DFT results

Within GGA-PBEsol, TiTaNi (Fmmm) is found to have a ΔEf of -0.28 eV per atom.